titanium disilicide [Cmcm], V_Si–Ar complex, lowest-energy Si site, Ar coordinated by 4 Ti and 8 Si; r2SCAN; Ar Bader charge: -0.23 e; Bader atomic volume of argon: 15.2 Å³
amorphous phase of Sc$_2$O$_3$, one Ar atom, transition state with closest guest–host pair Ar···Sc at 2.52 Å, in one cell's bottleneck centred 1.19 Å from the nearest atom of the glass without the guest; r2SCAN+rVV10 (remark: a learned potential made the glass; bonds of the glass change; what the saddle joins is unconfirmed; a lower path may be missing; the top is approximate, as no saddle converged); net Bader charge of the argon atom: -0.05 e; maximum atomic displacement of the glass: 2.11 angstrom; strain energy stored in the glass: 3.54 eV
amorphous phase of ZrSiO$_4$, one Ar atom, at one cell's bottleneck, in a ring of 3 Zr, 4 Si and 7 O atoms, centred 1.46 Å from the nearest atom of the undisturbed glass, closest contact Ar to O 2.47 Å, at the transition state; r2SCAN+rVV10 (remark: a learned potential made the glass; bonds of the glass change); net Bader charge of the argon atom: -0.02 e; maximum atomic displacement of the glass: 1.18 angstrom; strain energy stored in the glass: 1.38 eV